DFT results

| crystal | space group | method | result |
|---|---|---|---|
| RbLuO2 | R-3m | r²SCAN | average vibrational frequency of the rubidium atoms 104 1/cm; average vibrational frequency of the lutetium atoms 134 1/cm; average vibrational frequency of the oxygen atoms 370 1/cm |
| CuMg2(AsO4)2 | P-1, no. 2 | r²SCAN | average vibrational frequency of the copper atoms 208 1/cm; average vibrational frequency of the magnesium atoms 321 1/cm; average vibrational frequency of the arsenic atoms 332 1/cm; average vibrational frequency of the oxygen atoms 482 1/cm |
| RbCu3Se2 | P-3m1, no. 164 | r²SCAN+rVV10 | average vibrational frequency of the rubidium atoms 74 1/cm; average vibrational frequency of the copper atoms 136 1/cm; average vibrational frequency of the selenium atoms 150 1/cm |
| lithium iron arsenide | P4/nmm, no. 129 | r²SCAN | average vibrational frequency of the lithium atoms 268 1/cm; average vibrational frequency of the iron atoms 196 1/cm; average vibrational frequency of the arsenic atoms 161 1/cm |
| Bi3TiNbO9 | P21 | r²SCAN | average vibrational frequency of the bismuth atoms 96 1/cm; average vibrational frequency of the titanium atoms 317 1/cm; average vibrational frequency of the niobium atoms 249 1/cm; average vibrational frequency of the oxygen atoms 389 1/cm |
| Hf3B4 | Immm, no. 71 | r²SCAN | average vibrational frequency of the hafnium atoms 156 1/cm; average vibrational frequency of the boron atoms 567 1/cm |
| pyroxene-type BiGaO3 | - | r²SCAN | average vibrational frequency of the bismuth atoms 109 1/cm; average vibrational frequency of the gallium atoms 243 1/cm; average vibrational frequency of the oxygen atoms 411 1/cm |
| Cs2LiTlCl6 | Fm-3m, no. 225 | r²SCAN+rVV10 | average vibrational frequency of the cesium atoms 56 1/cm; average vibrational frequency of the lithium atoms 199 1/cm; average vibrational frequency of the thallium atoms 90 1/cm; average vibrational frequency of the chlorine atoms 136 1/cm |
| Ba2Ni(BO3)2 | C2/m, no. 12 | r²SCAN+U | average vibrational frequency of the barium atoms 112 1/cm; average vibrational frequency of the nickel atoms 195 1/cm; average vibrational frequency of the boron atoms 880 1/cm; average vibrational frequency of the oxygen atoms 453 1/cm |
| Pt5ZnAs | P4/mmm, no. 123 | r²SCAN | average vibrational frequency of the platinum atoms 110 1/cm; average vibrational frequency of the zinc atoms 133 1/cm; average vibrational frequency of the arsenic atoms 187 1/cm |
| AlSiAsSe | P3m1, no. 156 | r²SCAN+rVV10 | average vibrational frequency of the aluminum atoms 307 1/cm; average vibrational frequency of the silicon atoms 328 1/cm; average vibrational frequency of the arsenic atoms 164 1/cm; average vibrational frequency of the selenium atoms 150 1/cm |
| FeBr3 | R-3 | r²SCAN+U+rVV10 | average vibrational frequency of the iron atoms 174 1/cm; average vibrational frequency of the bromine atoms 114 1/cm |